Calculated properties

crystal & symmetry & method & average DOS within approximately ±0.4 eV of the Fermi level [states/eV per atom] \\
\hline
Zr3Pt2AuAl3 & P31m & MGGAC & 0.480 \\